Simulation summary

vdW-DF-C09 predicts that Ba<sub>2</sub>Mg<sub>4</sub>Pb<sub>3</sub>Sb [P-4m2] (remark: doubtful: it includes the strain energy of another functional's geometry) has a mixing energy relative to BaMg<sub>2</sub>Pb<sub>2</sub> and BaMg<sub>2</sub>Sb<sub>2</sub> in the P4/nmm structure of 3.146 meV/atom.

PW91 gives BaMg2PbSb [Pmm2] (remark: doubtful: it includes the strain energy of another functional's geometry) a mixing energy relative to BaMg<sub>2</sub>Pb<sub>2</sub> and BaMg<sub>2</sub>Sb<sub>2</sub> in the P4/nmm structure of -11.57 meV/atom.